Calculated properties

Calculations on a surface O atom (bonded to C of the adsorbate; 1.9 Å above the adsorbate-free surface's top heavy atom) beside reacted CF (split into CO (with O from the slab, on Ru) and F (on Ru)) on Ru(0001), with a quarter layer of O in hcp hollows (2×2) (coverage 0.99 per nm²) with r²SCAN on r²SCAN+rVV10 geometries (remark: other products may be lower) yield a Q_Bader of O (ground state) of -1.13 e and an O Bader charge (core-hole state, incl. hole charge) of -0.71 e.

Calculations on O⁻ formation via the gas-phase ion-pair process OsO + e → O⁻ + Os⁺ + e with PBE0-D3(BJ)//ωB97X-D3(BJ) (remark: not checked against measurements; a ground state's spin is unsure; lacks the spin-orbit correction) yield a thermochemical threshold at 0 K of 11.80 eV.

With rev-vdW-DF2, we obtain for an ordered monolayer of the thiol C6H5F9S (R-SH → RS* + ½ H2, R = 1H,1H,2H,2H-perfluorohexyl) on (110) face of bare molybdenum (2.38 × 10¹⁴ molecules/cm², 1 per cell) (remark: this kind of calculation missed its lab check; such changes were mostly too negative) an overlayer-induced change in work function ΔW of -0.79 eV.

Calculations on the point defect Pt(i) in cubic In2O3 (most stable configuration on the diffusion path) with r2SCAN (remark: depends on the cell's size; not checked against measurements) yield a lowest principal value of the defect elastic dipole, q = +2, Fermi energy at the valence-band maximum (expansion positive) of 7.6 eV, an intermediate principal value of the force dipole tensor (elastic dipole, positive for dilation of the crystal) in the +2 charge state, E_F at the valence band top of 13.1 eV and a P_1 in the +2 charge state for E_F = E_v (elastic dipole principal values ordered P_1 ≥ P_2 ≥ P_3, positive for dilatation of the crystal) of 29.9 eV.

With rev-vdW-DF2//r²SCAN+rVV10, we obtain for O-covered W(110) at a coverage of 7.1 O atoms/nm², starting from the clean surface (surface unit cell of 0.85 nm²) (remark: r2SCAN+rVV10 missed its lab check on level shifts) a Φ of 5.27 eV and a work function shift with respect to the unmodified surface of 0.28 eV.

With LAK on r²SCAN geometries, we obtain for a Ga atom (bonded to 4 O; 3.51 Å from the defect) at interstitial H (charge -1; as H on metal; nearest metals Zn at 1.7 Å, In at 1.8 Å, Ga at 3.0 Å, Zn at 3.0 Å and Ga at 3.5 Å) in amorphous InGaZnO4 (cooled at 270 K/ps) (remark: such values missed their lab check; a learned potential made the glass; usually not the lowest form at this charge) a nuclear quadrupole coupling constant C_Q of ⁷¹Ga of -22.2 MHz.

Calculations on rutile TiO2 with 2 Sc for Ti and 2 F for O in 8 formula units (lowest arrangement found, stress-free, space group P1) with r²SCAN+rVV10 (remark: not checked against measurements) yield an O contribution to the valence band maximum of 0.96, a Ti character of the CBM of 0.94 and an O character of the CBM of 0.05.

Calculations on the point defect O(i) in Sc1 Si1 (Cmcm) with LAK + defect scattering theory (remark: not checked against measurements) yield a Δρ_0,avg/c in the dilute limit of 27.3 μΩ cm per at.%.

Calculations on a Zn atom (neighbours O at 1.91, 1.91 and 1.95 Å; nearest metal Zn at 2.82 Å; 2.28 Å from the defect) at an O vacancy (charge +2; the missing O was bonded to 1 Ga and 2 Zn; nearest metals Zn at 2.3 Å, Zn at 2.6 Å, Zn at 2.7 Å, Zn at 2.7 Å and Ga at 3.1 Å) in amorphous Ga-Zn oxide (Ga:Zn = 1:5) with HSE06 ΔSCF on r²SCAN geometries (remark: not checked against measurements; a learned potential made the glass; includes a lasting rearrangement of the glass; without the cell's charged background, about 0.2 eV higher per unit of positive charge) yield a Zn 2p core-level shift (CLS) from the mean Zn binding energy in the pristine film of 0.53 eV.

Calculations on the gas-phase dissociative ionization e⁻ + InMe2(CH2tBu) → InMe2⁺ + CH2tBu + 2 e⁻ with B2GP-PLYP-D3(BJ)//ωB97X-D3(BJ) (remark: not checked against measurements) yield a thermochemical threshold at 0 K of 8.37 eV.

With r2SCAN, we obtain for the H(i)–Ti(Hf) complex in ordered Hf0.5Zr0.5O2 (Pc) (polar orthorhombic phase, Hf and Zr in alternate (001) planes, charge +1, C1 symmetry, atom: the defect's H, with 1 O, 1 Ti and 1 Zr as neighbours) a H···O distance to the nearest acceptor that the O–H bond points toward of 2.1 angstrom, a donor–acceptor distance d(O···O) for the closest acceptor faced by O–H of 2.8 angstrom and a ∠O–H···O (nearest acceptor faced by O–H) of 128 °.

With r2SCAN, we obtain for an O atom (bonded to 1 In and 3 Zn; 3.73 Å from the defect) at interstitial H (charge +1; as a hydroxyl; nearest metals Zn at 2.3 Å, Zn at 2.4 Å, Zn at 2.4 Å, Zn at 2.5 Å and Zn at 2.9 Å) in non-crystalline In-Zn oxide of metal composition In:Zn = 1:5 (remark: such values missed their lab check; a learned potential made the glass; includes a lasting rearrangement of the glass) a ¹⁷O NMR quadrupolar coupling parameter C_Q of -2.18 MHz and a quadrupolar asymmetry of 0.34.

With PBEsol + Landauer transport, we obtain for the (11-23) twin boundary in WC-type WC (remark: the same calculation in r2SCAN missed its lab check on pure metals' clean boundaries) an ASR (area-specific resistance) of 8.93 fΩ m², a R̄ of 72.2 % and an area-normalised Landauer conductance, G/A of 0.08083 ×10¹⁵ S/m².

With r2SCAN, we obtain for InP (F-43m) (in tension along [110], other stresses relaxed) an ε_trans (⊥ load, ⊥ [001]) at ε_axial = +1% of 0.0 %, an ε_trans (⊥ load, ⊥ [001]) at ε_axial = +2.5% of 0.0 %, an ε_trans (⊥ load, ⊥ [001]) at ε_axial = +5% of 0.0 %, an ε_trans (⊥ load, ⊥ [001]) at ε_axial = +7.5% of 0.1 %, an ε_trans (⊥ load, ⊥ [001]) at ε_axial = +10% of 0.2 % and an ε_trans (⊥ load, ⊥ [001]) at ε_axial = +12.5% of 0.3 %.

Calculations on a free-standing (110) nanofilm (thickness 1.81 nm) of Mo1 Si2 (I4/mmm) (thickness: 8 atomic layers, top-side adsorbate: ordered O at 5.6 atoms/nm², temperature: 300 K, transport direction: [1-1-1]) with RPBE on rescaled r²SCAN geometries (remark: not checked against measurements) yield a ballistic Landauer conductance per unit width at μ − E_F = -0.2 eV of 5.22 G₀/nm, a ballistic Landauer conductance per unit width at μ − E_F = -0.1 eV of 4.56 G₀/nm, a ballistic Landauer conductance per unit width at μ − E_F = +0.1 eV of 6.55 G₀/nm and a ballistic Landauer conductance per unit width at μ − E_F = +0.2 eV of 6.73 G₀/nm.

With ωB97M-V//ωB97X-D3(BJ), we obtain for gaseous [MgF2]2 (name: magnesium difluoride dimer) a F(2p) character of the hole left by vertical ionisation of 99 % and a root-mean-square radius of the orbital emptied on vertical ionisation of 3.2 angstrom.

Calculations on the reaction MoCl2* + H* → MoCl* + HCl* on Si-terminated Mo3Si(110) with harmonic transition-state theory on optB88-vdW//rev-vdW-DF2 (remark: the same calculation in rev-vdW-DF2 missed its lab check on barriers) yield a 200 °C forward rate constant per site at unit coverages, log10(k/s⁻¹) of 3.0, a 300 °C forward rate constant per site at unit coverages, log10(k/s⁻¹) of 5.0, a 400 °C forward rate constant per site at unit coverages, log10(k/s⁻¹) of 6.4 and a log10 of the site-normalized backward rate constant in s⁻¹ at unit coverages, 300 °C of 12.1.

With ωB97M-V//ωB97X-D3(BJ), we obtain for the gas-phase reaction SnOCl2⁺ → SnOCl⁺ (rearranged) + Cl (remark: not checked against measurements) a 0 K dissociation energy of 1.59 eV.

With RPBE//r²SCAN+rVV10, we obtain for the etch step (*Ge)SiF3 + *Ge-F → *Ge + *Ge + SiF4(g) (SiF4 leaving, with a neighbour's F; once the site has reacted with 2 F2; Ge in place of three of the site's Si neighbours) on F-terminated Si(100)-(2×1), one F per dimer atom (surface unit cell of 1.18 nm²) (remark: r2SCAN+rVV10 missed its lab check on desorption) a reaction energy including product desorption of -1.48 eV and a desorption energy of the volatile product of -0.25 eV.

Calculations on a Zn atom (neighbours O at 1.94, 2.00, 2.03, 2.07 and 2.12 Å; nearest metal Ga at 2.72 Å; 3.64 Å from the defect) at interstitial H (charge 0; as H on metal; nearest metals Zn at 1.7 Å, Ga at 1.9 Å, In at 2.9 Å, Ga at 3.1 Å and In at 3.1 Å) in amorphous In-Ga-Zn oxide (In:Ga:Zn = 2:2:1) with r2SCAN (remark: a learned potential made the glass; the structure isn't a minimum in HSE06; the isotropic part lacks core polarization; this form is never the stable one in HSE06) yield a ⁶⁷Zn isotropic hyperfine parameter A_iso of -4.3 MHz, a principal value of A(⁶⁷Zn) with the smallest magnitude of -1.5 MHz, a ⁶⁷Zn HFC tensor principal value of intermediate magnitude of -4.6 MHz and a ⁶⁷Zn hyperfine principal value (largest in magnitude) of -6.9 MHz.

With r²SCAN+rVV10, we obtain for a 180°-twisted PtS2 bilayer with AbC AcB stacking (P_⊥ = 2 GPa, sites bottom → top, anions uppercase) (remark: not checked against measurements) an energy of the top of the valence band measured from the vacuum level on the upper side, at 0.23 of the distance from Γ to K of -5.944 eV, a proportion of the valence-band-edge state localised in layer 1 from the bottom of 55 %, a proportion of the valence-band-edge state localised in layer 2 from the bottom of 45 %, an E_CBM − E_vac(top) at 0.50 of the way from Γ to M of -4.737 eV, a layer 1 contribution to the CBM (layers counted from the bottom) of 41 % and a layer 2 contribution to the CBM (layers counted from the bottom) of 59 %.

Calculations on an O vacancy (charge +2) in non-crystalline In-Ga oxide of metal composition In:Ga = 2:1 with r2SCAN (remark: not checked against measurements; a learned potential made the glass; without the cell's charged background, about 0.2 eV higher per unit of positive charge; with the core hole its sign may differ; some sites aren't minima in HSE06; some sites include a lasting rearrangement of the glass) yield an initial-state O 1s core-level shift (CLS) in binding energy versus the same atoms in the pristine host, averaged first over O within a 4 Å radius of the defect and then over 7 defect sites of 0.23 eV, a lowest of 7 per-site averages of the initial-state O 1s XPS binding energy shift for oxygen within 4 Å of the defect, with respect to the same atoms in its absence of 0.13 eV and an initial-state O 1s ⟨E_B(with defect) − E_B(without defect)⟩ over the same O atoms within 4 Å of the defect (maximum of 7 sites) of 0.33 eV.

Calculations on the gas-phase reaction Rh(acac)(cod) + H2 → RhH(cod) + Hacac (acac: acetylacetonato, cod: 1,5-cyclooctadiene) with CCSD(T)//PBE0-D3(BJ) (remark: not checked against measurements; the saddle lies below the separated products; oxidative addition wasn't searched) yield a one-step activation enthalpy at 298 K relative to the separated reactants of 121.2 kJ/mol.

With r²SCAN ΔSCF, we obtain for the Va(N)–Zn(Al) complex in Al1 N1 (charge 0, atom: Zn with 3 N at 2.02 Å, part of the defect) (remark: such values missed their lab check, which had only other elements) a Zn 2p core-level binding energy shift relative to substitutional Zn on the Al site in charge state -1 of 1.00 eV, an initial-state component of the Zn 2p XPS chemical shift, referenced to zinc substituting for aluminum in the -1 charge state of 1.34 eV and a final-state component of the Zn 2p CLS (vs. Zn_Al with q = -1) of -0.34 eV.